Computed values

decomposition of surface-bound cyclo[C(CH(CH3)2)CH2CH2CH(CH3)CH2CH2] to adsorbed cyclo[C(CH(CH3)2)CH2CH2CH(CH3)CH2CH] and adsorbed H over Ru(10-15)
functional: optB88-vdW//rev-vdW-DF2
remark: the same calculation in rev-vdW-DF2 missed its lab check
activation barrier relative to the adsorbed reactant: 0.13 eV

native oxide of molybdenum, modeled as amorphous MoO3 with 4.1 OH per nm², reaction C3H9OSi* + H2 → C3H10OSi + H* at a full inhibitor layer of (dimethylamino)trimethylsilane (bound by SiMe3(NMe2) + H* → SiC3H9* + C2H7N; 2.7 per nm²), 1.46 nm² supercell, gas pressure 10 Pa
functional: transition-state theory on HSE06-D3(BJ)//r²SCAN+rVV10
remark: r2SCAN+rVV10 missed its lab check on layers' densities and losses; a higher saddle may lie on the way; one patch of a glass that a learned potential made
Arrhenius activation energy of the reaction from the adsorbed state at 250 °C: 1.01 eV
log10[k(250 °C)/s⁻¹] for the adsorbed precursor state reacting: 1.5
log10 of the back-reaction rate constant in s⁻¹ at 250 °C: 4.7
log10 γ (γ = reaction probability per collision) at 250 °C: -13.0

a free-standing (001) film of 2 cation layers cut from antipolar orthorhombic (Pbca) HfO2, indexed on a 10.0 × 5.2 × 5.0 Å cell, bare
functional: r²SCAN+rVV10
remark: not checked against measurements; the film left that phase as it relaxed, and what it became depends on the search; the k-mesh can miss a band edge
ionisation energy I (mean of top and bottom faces): 7.61 eV
electron affinity averaged over both surfaces: 2.81 eV
theoretical E_g (counting any surface states): 4.79 eV

HCl on the α-cristobalite SiO2(101) facet with 4.9 Cl atoms per nm², adsorbed without dissociation, 0.61/nm²
functional: RPA+rSE@PBEsol//r²SCAN+rVV10
remark: not checked against measurements
E_slab+ads − E_slab − E_ads,free: -0.17 eV